Simulation summary

compound & space group & functional & remark & cell volume per atom [Å³/atom] \\
\hline
Ti-Ir-Cu compound Ti$_6$IrCu & Pm-3 & DFT-r2SCAN & - & 15.6 \\
In2Al5GaTe4S4 & Cm & PET-OMAD-S+D3(BJ) (machine-learned potential) & - & 24.8 \\
Co2Sn3 & P63/mmc & DFT-r2SCAN & - & 18.3 \\
ScInGaAlN$_4$ & Pm & rSCAN & - & 12.9 \\
InAl$_2$P$_2$As & Imm2 & DFT-HSE06 & - & 22.9 \\
Mg-Y-Cu-Au compound Mg$_3$Y$_2$CuAu & Amm2 & PET-OMat-S (machine-learned potential) & - & 23.4 \\
zirconium niobium vanadium nitride ZrNb$_2$VN$_4$ & Imm2 & MACE-MPA-0 (machine-learned potential) & - & 10.7 \\
Au-Ag-Pd-Sn compound Au$_2$Ag$_3$Pd$_5$Sn$_2$ & Cm & DFT-PBEsol & - & 16.5 \\
Sc6Sb3AsSe2 & C2/m & DFT-r2SCAN & - & 22.9 \\
MnFe2Pt2Ni & P4/mmm & SevenNet-0 (machine-learned potential) & not the ground state & 12.4 \\
In$_{2}$MgSeSTe$_{2}$ & P1, No. 1 & DFT-PBEsol & - & 30.6 \\
sodium copper zirconium telluride NaCuZrTe$_3$ & Pnma & DFT-HSE06 & - & 27.8 \\
AlPS$_3$Se & P1 & DFT-PBEsol & - & 22.9 \\
GaAl$_4$AsSb$_4$ & Imm2 & DFT-HSE06 & - & 28.0 \\
Ba$_2$LiAg$_3$In$_3$Ge & P-4m2 & PET-OMat-S (machine-learned potential) & doubtful: it relaxed to a cell whose proportions differ from the given one's by over 8% & 27.1 \\
Ta-Mo compound Ta$_2$Mo$_9$ & P-1 & PET-MAD-S 1.6 (machine-learned potential) & - & 16.1 \\
Co-Rh-Ni-Al compound CoRhNi$_4$Al$_8$ & P2/m & DFT-PBEsol & - & 13.1 \\
Ru-Ni-Cu compound RuNi$_2$Cu & R3m & PET-OMat-S (machine-learned potential) & - & 12.0 \\
Ru2InPb3 & Fmmm & r2SCAN+SOC & - & 23.3 \\
Sn$_3$Ge$_4$C & P3m1 & MACE-MPA-0 (machine-learned potential) & - & 24.2 \\
hafnium platinum sulfide Hf$_4$PtS$_{10}$ & C2/m & r2SCAN+D3(BJ) & - & 21.7 \\
La$_8$Sb$_5$S$_3$ & R-3m & DFT-HSE06 & - & 31.2 \\
lanthanum zirconium titanium silicide La$_2$ZrTiSi$_2$ & P-4m2 & DFT-PBEsol & - & 22.8 \\
Ba2PtGa & R3m & r2SCAN+D3(BJ)-ATM & - & 38.1 \\